SnCd4SiO8 (P2/m, No. 10) by DFT (LDA) => hole conductivity effective mass (directional harmonic mean) 5.789 m₀
RuZrSr2O6 (I4/m, No. 87) by DFT-r2SCAN => near-Fermi-level density of states (DOS, window half-width ≈ 0.2 eV) 0.277 states/eV per atom, degree of spin polarisation around EF -100 %, highest spin magnetic moment among all atomic sites 1.268 μB
Sn2Ge2Si3 (R3m, No. 160), +0.8% (0001) biaxial strain by BEEF-vdW => atomic volume 26 Å³/atom
FeNb2S6 (Cm) by MS0 (remark: doubtful) => effective mass of electrons 0.51 m₀
ZnSn2Sb2 (P3m1, No. 156) by DFT-PBEsol (remark: without LO-TO splitting) => highest Γ-point phonon frequency 130 1/cm
Ag3Pd3InSb (Imm2), -2.4% biaxial strain in the (010) plane by PET-OMat-S (machine-learned potential) => atomic volume 18 Å³/atom
Ir4Fe (C2/m, No. 12), -1% (001) biaxial strain by DFT-PBEsol => net spin moment 0.0 μ_B/atom
Zr4BN3 (Pm-3m), at 8 GPa by DFT (LDA) => near-Fermi-level density of states (DOS, window half-width ≈ 0.2 eV) 0.314 states/eV per atom
Ti5TaC2 (Pm, No. 6) by DFT-r2SCAN (remark: doubtful: it includes the strain energy of another functional's geometry) => formation energy -0.5 eV/atom
ZnRu5Hf4 (P4/mmm, No. 123) by HSE03+SOC => calculated energy band gap 0.0 eV
Ru7Ni (Fm-3m, No. 225) by SevenNet-0 (machine-learned potential) (remark: without LO-TO splitting) => highest Γ-point phonon frequency 240 1/cm
Sb2O2Se (Immm, No. 71), 0.5 GPa by DFT-r2SCAN => longest Se bond length in the first coordination shell 2.865 Å, ΔV/V0 -0.591 %
PbGe2F6 (C2/m, No. 12) by GLLB-SC => effective mass of electrons 0.91 m₀
ilmenite-type magnesium metastannate (R-3, No. 148) by DFT-r2SCAN => atomic volume 11 Å³/atom
CuIr3La4 (Pmm2, No. 25) by PET-OMat-S (machine-learned potential) => atomic volume 24 Å³/atom
SnPb3S4 (C2/c, No. 15), -1.5% strain applied along the [001] axis by mBJ => calculated energy band gap 0.6 eV
BeNaKGeCl6 (R3, No. 146), +1% (0001) biaxial strain by DFT-r2SCAN => effective mass of electrons 1.53 m₀
Fe5Sn (Cmmm) by PET-OMat-S (machine-learned potential) => bulk modulus B0 118 GPa
Al4BAs3Sb2 (Cm) by DFT-r2SCAN => atomic volume 23 Å³/atom
InF3 (indium(III) fluoride) (R-3c, No. 167), -0.75% (0001) biaxial strain by optB88-vdW => calculated energy band gap 3.8 eV; vs experimental value: unstrained InF3 (R-3c): band gap 8.2 eV
BiSrSbB2O7 (R3, No. 146) by RPA@r²SCAN => formation energy -2.2 eV/atom
Sn3Si4Ge7 (R3m, No. 160), R3m ordering, 14% unlike pairs by LAK => atomic volume 26 Å³/atom
HfTaCr2C4 (P2/m, No. 10) by r²SCAN+rVV10 (remark: not the ground state) => near-Fermi-level density of states (DOS, window half-width ≈ 0.2 eV) 0.336 states/eV per atom, degree of spin polarisation around EF 56.01 %, highest spin magnetic moment among all atomic sites 2.259 μB
GaB5P6 (P3m1, No. 156) by HSEsol => calculated energy band gap 0.0 eV